With r2SCAN+rVV10, we obtain for Se on the O site (site 4 of 4) in H₄MgNa₂O₈S₂ in P1̄ (on 1 of 16 sublattice sites) a calculated widest gap in the density of states around EF of 3.906 eV and a calculated occupied-unoccupied gap of 3.906 eV.